Simulation summary

According to LDA, a neutral missing sulfur atom (V_S) (site 1 of 3) in TiSnS3Se (No. 156) (under +1.6% of biaxial strain in the (0001) plane, 24-atom cell, from the pure elements) (remark: doubtful: it includes the strain energy of another functional's geometry) has a formation energy of 1.88 eV.